Calculated properties

amorphous HfO2 with 6.7 OH per nm², N atom (in C9H17N2Zr; bonded to 2 C and Zr, and to Hf of the surface) of the adsorbed product of the step O-H* + ZrCp(NMe2)3 → O-Zr(C5H5)(NMe2)2* + HNMe2, coverage 0.84 per nm²; HSE06 ΔSCF on r²SCAN+rVV10 geometries (remark: not checked against measurements; one small patch, and a learned potential made the glass; the product may have lower forms); N 1s core-level shift (CLS) vs. gas-phase CpZr(NMe2)3 N bonded to 2 C and Zr, mean of 3 alike atoms: -0.42 eV
substitutional Zr on the B site (Zr_B) in freestanding monolayer h-BN; rev-vdW-DF2 (remark: depends on the cell's size; not checked against measurements); formation energy when neutral, from hcp Zr and α-B: 4.15 eV
W at the coincidence interface of Rh(111) with β-Si3N4(0001), one solute atom per 1.56 nm², matched at 25:3 surface cells, rotated by 30°, Si3N4 strained by 2% and 2%; RPBE (remark: the same calculation in r2SCAN missed its lab check; an idealized interface, with no sites tried inside the Si3N4; the fracture surfaces are metastable; includes a transfer of charge that parted faces wouldn't have); solute-induced change in the work of separation per solute atom in the Rice-Wang model, solute on the Si3N4 side after fracture (negative = embrittling): 3.23 eV
interstitial hydrogen in amorphous indium silicon oxide (In:Si = 14:1); HSE06 (relaxed in HSE06) (remark: a learned potential made the glass; not checked against measurements; in r2SCAN it would probably ionise first at some sites); site-to-site standard deviation of the lowest H hopping barrier, metal-to-metal hops, q = -1: 0.30 eV
amorphous indium gallium zinc oxide with an atomic ratio of In:Ga:Zn = 1:3:6, Zn atom (with a share of the trapped electrons; neighbours O at 1.94, 2.00 and 2.03 Å; nearest metal Zn at 2.45 Å; 1.77 Å from the defect) at an O vacancy (charge 0; the missing O was bonded to 4 Zn; nearest metals Zn at 1.6 Å, Zn at 1.8 Å, Zn at 1.8 Å, Zn at 2.9 Å and Zn at 3.1 Å); HSE06 on r²SCAN geometries (remark: such values missed their lab check; a learned potential made the glass); ⁶⁷Zn quadrupolar coupling constant C_Q: 19.7 MHz; asymmetry parameter η of the electric field gradient tensor: 0.19
diamond cubic Si (Fd-3m), In on Si's site next to interstitial Ni, charge 0, spin 1/2, about Cs symmetry, nucleus: Si with 4 Si at 2.33 to 2.36 Å, 4.47 Å from the atom with the most spin, mean of 2 alike; DD-PBE0 on HSE06 geometries; atomic spin population (Voronoi partitioning): 0.022 electrons
the aqueous equilibrium [Rh(H2O)6]³⁺ + C3H2O4²⁻ ⇌ [Rh(C3H2O4)(H2O)4]⁺ + 2 H2O, ligand, in any protonation state: malonate; ωB97M-V/SMD//B3LYP-D4 with 12 explicit outer waters plus a DLPNO-CCSD(T) correction found without them (remark: the same calculation in ωB97M-V/SMD missed its lab check; the method's mean absolute error on like measurements is 2.3 log units); base-10 logarithm of the binding constant K at 25 °C: 19.4
reaction Ru(chd)(CO)3* → Ru(CO)3* + chd* on Al-terminated RuAl(100) precovered with 14.9 Al per nm², 1.61 nm² cell, chd: 1,3-cyclohexadiene; RPBE//rev-vdW-DF2 (remark: the surface itself rearranges; the layer is metastable; DFT didn't follow the whole path; the reactant is unbound in this method, so this means little); activation barrier relative to the adsorbed reactant: 1.25 eV
rhombohedral Sb2Te3 (No. 166), tetradymite structure, tensile strain along [10-10], remaining stress components zero; r²SCAN+rVV10; volume strain ε_V in tension at ε = 1%: 0.4 %; volume strain ε_V in tension at ε = 2.5%: 0.9 %; volume strain ε_V in tension at ε = 5%: 1.5 %
thermal atomic layer deposition of copper on Cu(111) with copper acetylacetonate (Cu(acac)2) followed by HI and then H2, doses: 10 Pa for 2 s then 100 Pa for 10 s then 100 Pa for 10 s, with 5 s purges, acac: acetylacetonate; a mean-field microkinetic model on RPBE//rev-vdW-DF2 (worse than guessing on published processes) (remark: this model missed its lab check; the precursor already loosens a ligand as it lands; the model has no sink for the precursor's carbon, so any that stays limits growth; etching; that may be false, as this functional puts deposition too far uphill; etching may be this functional's error); net Cu gain per ALD cycle at a substrate temperature of 300 °C: -4.6 atoms/nm²; net Cu gain per ALD cycle at a substrate temperature of 400 °C: -260 atoms/nm²
reaction Ir(MeCp)(chd)* → Ir(cyclo[CH2CHCHCHCHCH])(MeCp)* + H* on Ir(211) precovered with 1.6 (MeCp) per nm², 1.82 nm² cell, chd: 1,3-cyclohexadiene; harmonic transition-state theory on optB88-vdW//rev-vdW-DF2 (remark: the same calculation in rev-vdW-DF2 missed its lab check on clean surfaces' barriers; an adsorbate's ring lies on the surface, and has nearly left its metal; may be too fast, as any rise to the separated fragments isn't counted); log10(k_1/s⁻¹), forward step, T = 200 °C: 2.7; log10(k_1/s⁻¹), forward step, T = 300 °C: 4.4; log10(k_1/s⁻¹), forward step, T = 400 °C: 5.7
reaction Pt(CH3)3Cp(g) + 8 H2O(g) → Pt(s) + 8 CO(g) + 15 H2(g); r²SCAN+rVV10//rev-vdW-DF2 (remark: this method missed its lab check, putting depositions too far uphill); reaction energy from total electronic energies: 14.30 eV; Gibbs free energy change at 200 °C for gaseous reactants and products each at 1 bar: 2.77 eV; Gibbs free energy change at 300 °C for gaseous reactants and products each at 1 bar: 1.01 eV; Gibbs free energy change at 400 °C for gaseous reactants and products each at 1 bar: -0.78 eV
zinc-blende GaAs (No. 216), V_Ga–Be_Ga complex, N↑ − N↓ equivalent to 3 μB at q = -1 and 2 μB at q = -2, higher-lying local minimum at q = -1; DFT-r2SCAN (remark: the spin is unsure; the pair isn't bound at some charges; this method missed its lab check); (−1/−2) defect level above the top of the valence band: 0.19 eV; (−1/−2) defect level below the bottom of the conduction band: 0.77 eV
baddeleyite (ZrO2), Sr_Zr–C_O complex, charge -2, on the O site with 4 Zr at 2.15 to 2.27 Å, atom: C with 1 O at 1.55 Å, 3 Zr at 2.09 to 2.33 Å and 1 Sr at 2.54 Å, part of the defect; DFT-r2SCAN; ground-state partial charge on carbon from Bader analysis: -0.97 e
β-Si3N4 (P63/m), Hf on Si's site next to Si on N's site, in its lowest form at each charge; DFT-r2SCAN (remark: the pair may not be bound; not checked against measurements); (0/−1) defect level above the top of the valence band: 2.81 eV; pressure coefficient of the energy separation from the VBM up to the (0/-1) level: 1 meV/GPa; ∂(E_CBM − ε(0/-1))/∂P: 14 meV/GPa
H2O2/hexagonal La2O3(0001) (clean), adsorbed without dissociation, 0.83/nm²; RPBE-D3//r²SCAN+rVV10 (remark: at best metastable, as a reacted form is lower in r2SCAN+rVV10); adsorption energy, defined as E(adsorbate/surface) − E(surface) − E(free adsorbate): -0.62 eV
amorphous Ta50C25N25 with one added Pd atom, initial guess: largest voids, structure relaxed, mean across sites; DFT-r2SCAN (remark: this method missed its lab check; a learned potential made the glass; the glass settled further at some sites; single hops understate the barrier to diffusion); lowest single-hop migration barrier: 1.78 eV; E_sol(TS) of the lowest-barrier hop, ref. bulk Pd: 2.23 eV
an As vacancy with added O near the interface of Al2O3 on cation-terminated In0.5Ga0.5As(001), 2.0 Å into the In0.5Ga0.5As from interface 1, the upper cation-terminated (001) face of In0.5Ga0.5As against Al2O3; TASK (remark: one site in one model; includes a wider rearrangement of the stack; the same calculation in HSE06 missed its lab check); E_t − E_v (+1/-1), In0.5Ga0.5As: 0.81 eV
zircon-type ZrSiO4, V_Si, spin-polarized, total moment 2 μB at charge state 0 and 1 μB at charge state -1; DFT-HSE06 (remark: the same atoms are lower as another defect; such values missed their lab check); ΔE_rel at q = 0, initial geometry q = -1: 1.33 eV; electron–phonon coupling strength (Huang–Rhys factor) in charge state 0, from the geometry of charge state -1: 34; effective vibrational energy ħΩ of the charge 0 state along the 0/-1 configuration coordinate: 34 meV; ΔE_rel at q = -1, initial geometry q = 0: 1.59 eV; electron–phonon coupling strength (Huang–Rhys factor) in charge state -1, from the geometry of charge state 0: 34; effective vibrational energy ħΩ of the charge -1 state along the 0/-1 configuration coordinate: 42 meV
amorphous HfF4, ligand transfer F* + B(CH3)3 → CH3* + BF(CH3)2, which hands CH3 to a top Hf atom (originally bonded to 6 F), 1.39 nm² cell; HSE06-D3(BJ)//r²SCAN+rVV10 (remark: not checked against measurements; one site of one small amorphous model); adsorption energy of the reactant in the initial state, negative when bound: -0.45 eV; energy of reaction between the separated reactants and the separated products: 0.70 eV; ΔE from separated reactants to adsorbed products, prior to desorption: 0.12 eV; ΔE_des of the gaseous product: 0.58 eV
gallium zinc oxide (amorphous, 5 Ga per 1 Zn), O atom (bonded to 3 Ga; 3.84 Å from the defect) at interstitial H (charge +1; as a hydroxyl; nearest metals Ga at 2.3 Å, Zn at 2.4 Å, Zn at 2.8 Å, Ga at 3.0 Å and Ga at 3.3 Å); LAK on r²SCAN geometries (remark: such values missed their lab check; a learned potential made the glass); ¹⁷O NMR quadrupolar coupling parameter C_Q: 5.40 MHz
amorphous indium gallium zinc oxide with an atomic ratio of In:Ga:Zn = 4:1:1, O atom (bonded to 2 In, 1 Ga and 1 Zn; to 2 In and 1 Ga without the defect; 1.76 Å from the defect) at an O vacancy holding one H (charge -1; as H on metal; the missing O was bonded to 2 In, 1 Ga and 1 Zn; nearest metals Zn at 2.0 Å, In at 2.2 Å, In at 2.3 Å, Ga at 2.5 Å and Ga at 3.3 Å); DFT-r2SCAN (remark: not checked against measurements; a learned potential made the glass; it may ionize in a larger cell; metals trap two of the electrons, and in HSE06 such forms are almost never as stable as charge +1; without the cell's charged background, about 0.2 eV higher per unit of positive charge; with the core hole its sign may differ); initial-state O 1s core-level shift (CLS) from the mean O binding energy in the defect-free film: 0.19 eV; initial-state O 1s core-level shift (CLS) from the same atom's binding energy in the pristine structure: 0.12 eV
gallium zinc oxide (amorphous, 1 Ga per 5 Zn), O atom (bonded to 4 Zn; 3.15 Å from the defect) at interstitial H (charge +1; as a hydroxyl; nearest metals Zn at 2.6 Å, Zn at 2.6 Å, Zn at 2.7 Å, Zn at 3.1 Å and Ga at 3.4 Å); DFT-r2SCAN (remark: such values missed their lab check; a learned potential made the glass; includes a lasting rearrangement of the glass; the sign means little, as η is near 1); ¹⁷O NMR quadrupolar coupling parameter C_Q: -1.78 MHz; asymmetry parameter η of the electric field gradient tensor: 0.96
α-cristobalite SiO2(101) surface with 4.9 single silanol groups per nm², band of the torsion of CH3 bonded to C (mixed with the skeletal bend at N bonded to two C and Si; rock of CH3 bonded to C; one mode per cell) at the reacting site after the step O-SiMe3* + SiH2(NEt2)2 → O-SiH2(NEt2)* + SiMe3(NEt2) (earlier: SiMe3(NMe2) binds at O-H and loses NMe2 as HNMe2), cell area 1.6 nm²; rev-vdW-DF2 (remark: such values missed their lab check in r2SCAN+rVV10; the product may have lower forms; less sure, as it couples to atoms that were held); harmonic vibrational wavenumber ν̃: 324 1/cm
dissociation of adsorbed SiBr3Cl into adsorbed SiBr3 and adsorbed Cl on the Si-terminated (021) surface of ZrSi2 (c < a < b setting); rev-vdW-DF2 (remark: this method missed its lab check; DFT didn't follow the whole path); activation barrier relative to the adsorbed reactant: 0.20 eV; transition-state energy referenced to the vapour-phase reactant: -0.28 eV
a-Si2N2O with coverages of 1.7 nm⁻² for NH2, 3.4 nm⁻² for OH and 3.4 nm⁻² for NH, etch step (*NH)(*O)SiF2 + HF(g) + H2O(g) → (*O)SiF3···*NH2 + H2O(g) (HF adding across the Si-N back bond, with H2O as the proton's relay; once the site has reacted with 1 HF), initial-state bond distances at the Si site: 1.58 and 1.60 Å to F, 1.62 Å to O, 1.68 Å to N, surface cell of 1.18 nm²; RPBE//r²SCAN+rVV10 (remark: r2SCAN+rVV10 missed its lab check on barriers; a higher saddle may lie on the way; a lower path may exist; its edge-sharing tetrahedra may be unusually reactive; one patch of a glass that a learned potential made; one site of one small amorphous model; the surface is metastable, as it has a lower form); intrinsic activation barrier (referenced to the adsorbed reactants): 1.85 eV
clean gold (111) surface, ordered monolayer of the thiol C11H24OS (R-SH → RS* + ½ H2, R = 11-hydroxyundecyl), Γ = 3.92 molecules nm⁻², 2/cell; r²SCAN+rVV10 on rev-vdW-DF2 geometries (remark: not checked against measurements; without the metal adatoms that real thiolates bind; without the herringbone reconstruction); per-molecule reaction energy ΔE_r (from the uncoated surface and gaseous reactant, ΔE_r < 0 favorable): -1.57 eV
TiAl3 (I4/mmm), V on Al's site, the lowest of the inequivalent sites; DFT-r2SCAN; net Bader charge of vanadium: 0.06 e; local magnetic moment on V: 0 μB; V_rel: -1.8 Å^3; minimum V-Ti distance: 2.72 Å; minimum V-Al distance: 2.84 Å
Cu replacing Si at the NiSi2(111)/TiN(111) coincidence interface (Si-terminated NiSi2, N-terminated TiN), most stable site, solute coverage 1 atom per 0.88 nm², 7:12 coincidence cell, 10.9° rotation, TiN strained -2.8% and -2.8%; DFT-r2SCAN (remark: an idealized interface, with no sites tried inside the TiN); closest Cu-Ni separation at the solute atom: 2.34 Å; closest Cu-Si separation at the solute atom: 2.36 Å; closest Cu-N separation at the solute atom: 3.09 Å; Bader charge on the Cu solute atom: -0.06 e; V_Vor(Cu solute): 13.5 Å^3
amorphous Al2O3/amorphous InGaZn4O7 heterostructure, added Sn atom (bonded to 4 O at 2.09 to 2.44 Å; 6.7 Å into the amorphous InGaZn4O7 from the interface) at Sn on Zn's site with added H (charge +1; 6.2 Å into the amorphous InGaZn4O7 from the interface) in a stack; r²SCAN ΔSCF on HSE06 geometries (remark: atoms' shifts narrowly missed their lab check; one small model of the interface; includes a wider rearrangement of the stack); Sn 3d5/2 core level to amorphous InGaZn4O7 VBM energy separation (calibrated to one measured peak): 484.66 eV
cubic Mo3Al (No. 223), freestanding 0.44-nm-diameter nanowire oriented along the [110] direction, Al2Mo5 per period, 7 atoms in total; DFT-r2SCAN (remark: magnetic here, unlike the bulk, perhaps spuriously); average bond length change upon relaxation from the ideal cut: -4.5 %; maximum wire width measured from nucleus to nucleus: 3.7 Å
hexagonal MoP (No. 187), Pd_i; optB86b-vdW on r²SCAN geometries (remark: not checked against measurements); solution energy of Pd relative to bulk Pd: 5.00 eV